Calculated properties

amorphous InGaZnO4 of low density (4.75 g/cm³), Ga atom (neighbours O at 1.82, 1.85, 1.89 and 1.90 Å; nearest metal In at 3.02 Å; 4.72 Å from the defect) at an O vacancy (charge +1; the missing O was bonded to 2 In and 1 Zn; nearest metals In at 2.1 Å, Zn at 2.5 Å, In at 2.5 Å, Ga at 3.1 Å and Ga at 3.6 Å) by DFT (r2SCAN) (remark: a learned potential made the glass; this form is never the stable one in HSE06) -> site-projected s spin magnetisation (PAW sphere) 0.003 electrons, n$_{p}$↑ − n$_{p}$↓ within the atomic PAW sphere 0.002 electrons, d contribution to the atomic spin moment inside the PAW sphere 0.001 electrons
amorphous indium gallium zinc oxide with an atomic ratio of In:Ga:Zn = 3:1:2, Zn atom (neighbours O at 1.88, 1.97 and 2.04 Å; nearest metal Zn at 2.82 Å; 2.09 Å from the defect) at an O vacancy (charge +1; the missing O was bonded to 1 In, 1 Ga and 2 Zn; nearest metals Zn at 2.1 Å, Zn at 2.1 Å, In at 2.5 Å, Ga at 2.9 Å and Ga at 3.2 Å) by DFT (r2SCAN) (remark: a learned potential made the glass; it may ionize in a larger cell; this form is never the stable one in HSE06) -> site-projected s spin magnetisation (PAW sphere) 0.036 electrons, n$_{p}$↑ − n$_{p}$↓ within the atomic PAW sphere 0.032 electrons, d contribution to the atomic spin moment inside the PAW sphere 0.006 electrons
amorphous Ga-Zn oxide (Ga:Zn = 1:5), Ga atom (neighbours O at 1.83, 1.83 and 1.87 Å; nearest metal Zn at 2.80 Å; 1.69 Å from the defect) with the most spin in its sphere at an O vacancy (charge +1; the missing O was bonded to 1 Ga and 3 Zn; nearest metals Ga at 1.7 Å, Zn at 1.8 Å, Zn at 2.8 Å, Zn at 2.8 Å and Zn at 3.1 Å) by HSE06 on r2SCAN geometries (remark: a learned potential made the glass; this form is never the stable one in HSE06) -> site-projected s spin magnetisation (PAW sphere) 0.077 electrons, n$_{p}$↑ − n$_{p}$↓ within the atomic PAW sphere 0.102 electrons, d contribution to the atomic spin moment inside the PAW sphere 0.015 electrons
amorphous GaZnO_x (Ga/Zn = 1/1), Ga atom (neighbours O at 1.83, 1.83, 1.90 and 1.90 Å; nearest metal Zn at 3.07 Å; 7.18 Å from the defect) at an O vacancy holding one H (charge 0; as H on metal; the missing O was bonded to 1 Ga and 3 Zn; nearest metals Zn at 2.0 Å, Zn at 2.0 Å, Ga at 2.0 Å, Zn at 2.1 Å and Zn at 3.6 Å) by DFT (r2SCAN) (remark: a learned potential made the glass; this form is never the stable one in HSE06) -> site-projected s spin magnetisation (PAW sphere) 0.005 electrons, n$_{p}$↑ − n$_{p}$↓ within the atomic PAW sphere 0.005 electrons, d contribution to the atomic spin moment inside the PAW sphere 0.001 electrons
amorphous indium gallium zinc oxide with an atomic ratio of In:Ga:Zn = 1:2:1, H atom (neighbours Ga at 1.69 Å (which has 4 O), In at 2.23 Å (4 O); nearest O at 2.56 and 2.69 Å) at an O vacancy holding one H (charge 0; as H on metal; the missing O was bonded to 2 In, 1 Ga and 1 Zn; nearest metals In at 1.7 Å, Zn at 1.9 Å, Ga at 2.5 Å, In at 2.7 Å and Zn at 3.9 Å) by HSE06 on r2SCAN geometries (remark: a learned potential made the glass; this form is never the stable one in HSE06) -> site-projected s spin magnetisation (PAW sphere) 0.035 electrons
amorphous Ga-Zn oxide (Ga:Zn = 1:2), H atom (neighbours Zn at 1.72 Å (which has 5 O), Ga at 1.95 Å (4 O); nearest O at 2.28 and 2.29 Å) with the most spin in its sphere at interstitial H (charge 0; as H on metal; nearest metals Zn at 1.7 Å, Ga at 1.9 Å, Ga at 2.7 Å, Zn at 2.9 Å and Ga at 2.9 Å) by LAK on r2SCAN geometries (remark: a learned potential made the glass; the structure isn't a minimum in HSE06; this form is never the stable one in HSE06) -> site-projected s spin magnetisation (PAW sphere) 0.223 electrons
amorphous indium gallium zinc oxide with an atomic ratio of In:Ga:Zn = 1:3:6, Zn atom (neighbours O at 1.88, 1.97 and 1.99 Å; nearest metal Zn at 2.84 Å; 2.11 Å from the defect) at an O vacancy (charge +1; the missing O was bonded to 4 Zn; nearest metals Zn at 1.8 Å, Zn at 2.1 Å, Zn at 2.7 Å, Zn at 2.8 Å and Ga at 3.5 Å) by LAK on r2SCAN geometries (remark: a learned potential made the glass; this form is never the stable one in HSE06) -> site-projected s spin magnetisation (PAW sphere) 0.048 electrons, n$_{p}$↑ − n$_{p}$↓ within the atomic PAW sphere 0.050 electrons, d contribution to the atomic spin moment inside the PAW sphere 0.008 electrons
amorphous InGaO_x (In/Ga = 2/1), O atom (neighbours In at 2.14 Å (which has 3 O), In at 2.17 Å (6 O), In at 2.18 Å (5 O), In at 2.41 Å (6 O); 2.83 Å from the defect) at an O vacancy holding one H (charge 0; as H on metal; the missing O was bonded to 2 In and 2 Ga; nearest metals Ga at 1.9 Å, Ga at 2.1 Å, In at 2.2 Å, In at 2.6 Å and Ga at 3.4 Å) by HSE06 on r2SCAN geometries (remark: a learned potential made the glass; it may ionize in a larger cell; this form is never the stable one in HSE06) -> site-projected s spin magnetisation (PAW sphere) 0.010 electrons, n$_{p}$↑ − n$_{p}$↓ within the atomic PAW sphere 0.075 electrons
amorphous In-Ga oxide (In:Ga = 1:5), In atom (neighbours O at 2.09, 2.12, 2.17, 2.22, 2.24 and 2.32 Å; nearest metal Ga at 3.21 Å; 3.74 Å from the defect) at an O vacancy holding one H (charge 0; as H on metal; the missing O was bonded to 1 In and 2 Ga; nearest metals In at 1.9 Å, Ga at 2.0 Å, Ga at 2.3 Å, Ga at 3.2 Å and Ga at 3.6 Å) by HSE06 on r2SCAN geometries (remark: a learned potential made the glass; this form is never the stable one in HSE06) -> site-projected s spin magnetisation (PAW sphere) -0.001 electrons, n$_{p}$↑ − n$_{p}$↓ within the atomic PAW sphere -0.001 electrons, d contribution to the atomic spin moment inside the PAW sphere 0.000 electrons
amorphous indium gallium zinc oxide with an atomic ratio of In:Ga:Zn = 1:3:2, Ga atom (neighbours O at 1.85, 1.89 and 1.92 Å; nearest metal Ga at 2.85 Å; 1.82 Å from the defect) with the most spin in its sphere at an O vacancy holding one H (charge 0; as H on metal; the missing O was bonded to 2 Ga and 1 Zn; nearest metals Ga at 1.7 Å, Ga at 1.8 Å, Zn at 2.0 Å, Ga at 3.5 Å and Zn at 3.6 Å) by HSE06 on r2SCAN geometries (remark: a learned potential made the glass; this form is never the stable one in HSE06) -> site-projected s spin magnetisation (PAW sphere) 0.153 electrons, n$_{p}$↑ − n$_{p}$↓ within the atomic PAW sphere 0.135 electrons, d contribution to the atomic spin moment inside the PAW sphere 0.003 electrons
amorphous InZnO_x (In/Zn = 1/3), In atom (neighbours O at 2.19, 2.19, 2.20, 2.21, 2.29 and 2.30 Å; nearest metal Zn at 2.85 Å; 3.41 Å from the defect) at interstitial H (charge 0; as H on metal; nearest metals Zn at 1.9 Å, Zn at 2.2 Å, Zn at 2.7 Å, Zn at 2.7 Å and Zn at 2.9 Å) by HSE06 on r2SCAN geometries (remark: a learned potential made the glass; this form is never the stable one in HSE06) -> site-projected s spin magnetisation (PAW sphere) -0.002 electrons, n$_{p}$↑ − n$_{p}$↓ within the atomic PAW sphere -0.001 electrons, d contribution to the atomic spin moment inside the PAW sphere 0.000 electrons
amorphous In-Ga-Zn oxide (In:Ga:Zn = 2:1:2), Ga atom (neighbours O at 1.84, 1.85 and 1.89 Å; nearest metal Zn at 3.09 Å; 1.8 Å from the defect) with the most spin in its sphere at an O vacancy (charge +1; the missing O was bonded to 2 In, 1 Ga and 1 Zn; nearest metals Ga at 1.8 Å, Zn at 1.9 Å, In at 2.7 Å, In at 2.7 Å and Zn at 3.3 Å) by DFT (r2SCAN) (remark: a learned potential made the glass; this form is never the stable one in HSE06) -> site-projected s spin magnetisation (PAW sphere) 0.049 electrons, n$_{p}$↑ − n$_{p}$↓ within the atomic PAW sphere 0.065 electrons, d contribution to the atomic spin moment inside the PAW sphere 0.012 electrons
amorphous indium gallium zinc oxide with an atomic ratio of In:Ga:Zn = 2:3:1, Zn atom (neighbours O at 1.96, 2.00, 2.04 and 2.06 Å; nearest metal In at 2.77 Å; 1.62 Å from the defect) at an O vacancy (charge +1; the missing O was bonded to 2 In, 1 Ga and 1 Zn; nearest metals Zn at 1.6 Å, In at 1.9 Å, In at 2.4 Å, Ga at 2.6 Å and Ga at 3.7 Å) by LAK on r2SCAN geometries (remark: a learned potential made the glass; it may ionize in a larger cell; this form is never the stable one in HSE06) -> site-projected s spin magnetisation (PAW sphere) 0.010 electrons, n$_{p}$↑ − n$_{p}$↓ within the atomic PAW sphere 0.009 electrons, d contribution to the atomic spin moment inside the PAW sphere 0.012 electrons
amorphous indium gallium zinc oxide with an atomic ratio of In:Ga:Zn = 3:2:1, H atom (no metal; nearest O at 2.77 and 2.83 Å; H at 0.766 Å) at an O vacancy holding two H (charge +1; as H2; the missing O was bonded to 2 In, 1 Ga and 1 Zn; nearest metals Ga at 2.0 Å, Zn at 2.6 Å, In at 2.8 Å, In at 3.1 Å and In at 3.6 Å) by HSE06 on r2SCAN geometries (remark: a learned potential made the glass; it may ionize in a larger cell; this form is never the stable one in HSE06) -> site-projected s spin magnetisation (PAW sphere) -0.007 electrons
amorphous InGaO_x (In/Ga = 1/2), In atom (neighbours O at 2.12, 2.14, 2.15 and 2.31 Å; nearest metal Ga at 3.00 Å; 2.0 Å from the defect) with the most spin in its sphere at an O vacancy (charge +1; the missing O was bonded to 1 In and 3 Ga; nearest metals In at 2.0 Å, Ga at 2.1 Å, Ga at 2.2 Å, Ga at 2.4 Å and Ga at 3.1 Å) by DFT (r2SCAN) (remark: a learned potential made the glass; this form is never the stable one in HSE06) -> site-projected s spin magnetisation (PAW sphere) 0.152 electrons, n$_{p}$↑ − n$_{p}$↓ within the atomic PAW sphere 0.062 electrons, d contribution to the atomic spin moment inside the PAW sphere 0.005 electrons
Ga$_{2}$O$_{3}$ (amorphous), H atom (neighbours Ga at 1.69 Å (which has 4 O), Ga at 1.93 Å (3 O), Ga at 2.06 Å (3 O); nearest O at 2.42 and 2.46 Å) at an O vacancy holding one H (charge 0; as H on metal; the missing O was bonded to 3 Ga; nearest metals Ga at 1.6 Å, Ga at 1.8 Å, Ga at 2.0 Å, Ga at 3.2 Å and Ga at 3.4 Å) by LAK on r2SCAN geometries (remark: a learned potential made the glass; this form is never the stable one in HSE06) -> site-projected s spin magnetisation (PAW sphere) 0.032 electrons
amorphous InGaO_x (In/Ga = 1/1), In atom (neighbours O at 2.04, 2.07, 2.09 and 2.10 Å; nearest metal Ga at 3.17 Å; 2.56 Å from the defect) at an O vacancy (charge +1; the missing O was bonded to 3 In and 1 Ga; nearest metals In at 1.9 Å, In at 2.1 Å, Ga at 2.4 Å, In at 2.6 Å and In at 3.8 Å) by DFT (r2SCAN) (remark: a learned potential made the glass; this form is never the stable one in HSE06) -> site-projected s spin magnetisation (PAW sphere) 0.003 electrons, n$_{p}$↑ − n$_{p}$↓ within the atomic PAW sphere 0.003 electrons, d contribution to the atomic spin moment inside the PAW sphere 0.002 electrons
amorphous In-Ga-Zn oxide (In:Ga:Zn = 1:1:4), O atom (neighbours Ga at 1.83 Å (which has 3 O), Ga at 1.88 Å (4 O), Zn at 2.09 Å (4 O); 2.86 Å from the defect) at an O vacancy (charge +1; the missing O was bonded to 1 Ga and 2 Zn; nearest metals Ga at 1.7 Å, Zn at 1.9 Å, Zn at 2.8 Å, Ga at 3.3 Å and Zn at 3.4 Å) by LAK on r2SCAN geometries (remark: a learned potential made the glass; this form is never the stable one in HSE06) -> site-projected s spin magnetisation (PAW sphere) 0.005 electrons, n$_{p}$↑ − n$_{p}$↓ within the atomic PAW sphere 0.086 electrons
amorphous indium gallium zinc oxide with an atomic ratio of In:Ga:Zn = 1:1:2, O atom (neighbours Zn at 1.84 Å (which has 3 O), Zn at 1.97 Å (4 O), Zn at 1.98 Å (5 O); 3.31 Å from the defect) at an O vacancy (charge +1; the missing O was bonded to 2 In and 2 Zn; nearest metals Zn at 2.0 Å, In at 2.1 Å, In at 2.3 Å, Zn at 2.4 Å and In at 3.2 Å) by DFT (r2SCAN) (remark: a learned potential made the glass; this form is never the stable one in HSE06) -> site-projected s spin magnetisation (PAW sphere) 0.003 electrons, n$_{p}$↑ − n$_{p}$↓ within the atomic PAW sphere 0.052 electrons
amorphous InZnO_x (In/Zn = 1/2), In atom (neighbours O at 2.14, 2.17, 2.25, 2.27 and 2.64 Å; nearest metal Zn at 2.84 Å; 1.81 Å from the defect) with the most spin in its sphere at an O vacancy (charge +1; the missing O was bonded to 2 In and 1 Zn; nearest metals Zn at 1.7 Å, In at 1.8 Å, In at 2.3 Å, In at 3.3 Å and Zn at 3.6 Å) by HSE06 on r2SCAN geometries (remark: a learned potential made the glass; this form is never the stable one in HSE06) -> site-projected s spin magnetisation (PAW sphere) 0.088 electrons, n$_{p}$↑ − n$_{p}$↓ within the atomic PAW sphere 0.067 electrons, d contribution to the atomic spin moment inside the PAW sphere 0.010 electrons
amorphous GaZnO_x (Ga/Zn = 2/1), Zn atom (neighbours O at 1.98, 1.98, 2.06 and 2.15 Å; nearest metal Ga at 2.82 Å; 2.01 Å from the defect) at an O vacancy (charge +1; the missing O was bonded to 2 Ga and 1 Zn; nearest metals Ga at 1.6 Å, Zn at 2.0 Å, Ga at 2.5 Å, Zn at 2.9 Å and Ga at 3.1 Å) by HSE06 on r2SCAN geometries (remark: a learned potential made the glass; this form is never the stable one in HSE06) -> site-projected s spin magnetisation (PAW sphere) 0.010 electrons, n$_{p}$↑ − n$_{p}$↓ within the atomic PAW sphere 0.010 electrons, d contribution to the atomic spin moment inside the PAW sphere 0.010 electrons
amorphous InZnO_x (In/Zn = 1/1), Zn atom (neighbours O at 1.97, 1.99, 2.13 and 2.17 Å; H at 1.76 Å; nearest metal Zn at 2.92 Å; 1.76 Å from the defect) at interstitial H (charge 0; as H on metal; nearest metals Zn at 1.7 Å, Zn at 1.8 Å, In at 3.0 Å, In at 3.1 Å and Zn at 3.2 Å) by HSE06 on r2SCAN geometries (remark: a learned potential made the glass; the structure isn't a minimum in HSE06; this form is never the stable one in HSE06) -> site-projected s spin magnetisation (PAW sphere) -0.005 electrons, n$_{p}$↑ − n$_{p}$↓ within the atomic PAW sphere 0.028 electrons, d contribution to the atomic spin moment inside the PAW sphere 0.045 electrons